CrTiC₂ (R3̄m), neutral Ti on the Cr site, vs. pure elements, 28 atoms/cell by SevenNet-l3i5 (machine-learned potential) => defect formation energy -1.70 eV
Ga₂NiS₄, neutral S-site vacancy (4-fold site) in a sheet, vs. pure elements, 28 atoms/cell by DFT-PBE => defect formation energy 1.38 eV
ZnMg₂O₃ (P3̄m1), neutral O-site vacancy (next to 6 Mg), vs. pure elements, 24 atoms/cell by DFT (r2SCAN) => defect formation energy 7.33 eV
rosiaite-type SrSb₂O₆, neutral O-site vacancy, vs. pure elements, 27 atoms/cell by MACE-MPA-0 (machine-learned potential) => defect formation energy 4.29 eV
montroydite (HgO) (Pnma), neutral Hg interstitial, 32-atom cell, Hg-rich by DFT (LDA) (remark: doubtful: it includes the strain energy of another functional's geometry) => defect formation energy 1.71 eV
TiP-type ZrAs, neutral Zr-site vacancy, As-rich case, periodic cell with 32 atoms by DFT-PBEsol => defect formation energy 0.81 eV
Al₄CuPt₃ (R3), neutral Cu-site vacancy, vs. pure elements, 32 atoms/cell by DFT (r2SCAN) => defect formation energy 0.16 eV
Sn3GeO8 (Cmmm), neutral O vacancy (site 1 of 3), 48-atom cell, from the pure elements by DFT (r2SCAN) => defect formation energy 4.48 eV